Calculated properties

At the r2SCAN level, CoIr₇ (Fm3̄m) shows a bulk modulus B of 349 GPa.

According to r2SCAN, thiospinel ZnCo₂S₄ has a bulk modulus B of 117 GPa.

According to r2SCAN, FePdSb₄ (P2₁2₁2) has a bulk modulus B of 85 GPa.

According to r2SCAN+rVV10, Sr₂CdAs₂ (Cmc2₁) has a bulk modulus B of 45 GPa.

At the r2SCAN level, Rh₂MnAl (P4/mmm) shows a bulk modulus B of 192 GPa.

At the r2SCAN level, CoAl(B₃O₇)(OH) (Pna2₁) shows a bulk modulus B of 36 GPa.

According to r2SCAN, WCoBe (Cmcm) has a bulk modulus B of 241 GPa.

According to r2SCAN+rVV10, SrPrCuSe₃ (Pnma) has a bulk modulus B of 51 GPa.

At the r2SCAN+rVV10 level, Ni₃CuGe₄ (Pm) shows a bulk modulus B of 123 GPa.

According to r2SCAN+rVV10, Ga₃TiS₆ (P3̄1m) has a bulk modulus B of 41 GPa.

At the r2SCAN+rVV10 level, Tl₄SnS₄ (C2/m) shows a bulk modulus B of 29 GPa.

At the r2SCAN+rVV10 level, TiSe₂S (P2₁/m) shows a bulk modulus B of 39 GPa.

According to r2SCAN, Mn₄GaAlC₂ (P6̄m2) has a bulk modulus B of 166 GPa.

According to r2SCAN+rVV10, CuSbSe₂ (P3m1) has a bulk modulus B of 70 GPa.

According to r2SCAN, TiMnH (P4/mmm) has a bulk modulus B of 118 GPa.

According to r2SCAN+U, Cu₄Mn₃FeIn₈O₂₀ (Pm) has a bulk modulus B of 161 GPa.

At the r2SCAN level, HfMoSb (I4/mmm) shows a bulk modulus B of 108 GPa.

At the r2SCAN level, Si₂O₃F₂ (R3̄m) shows a bulk modulus B of 49 GPa.

According to r2SCAN+U, Cu₂NiV₂O₈ (C2/m) has a bulk modulus B of 106 GPa.

According to r2SCAN+U, RbFeSiO₄ (P31c) has a bulk modulus B of 55 GPa.

According to r2SCAN, CaFe₂Ge₂ (C2/m) has a bulk modulus B of 82 GPa.

According to r2SCAN, ZrOS (P6̄2m) has a bulk modulus B of 179 GPa.

At the r2SCAN+rVV10 level, B₈O₃S₆ (C2) shows a bulk modulus B of 44 GPa.

At the r2SCAN level, NiBeSi (Cmce) shows a bulk modulus B of 143 GPa.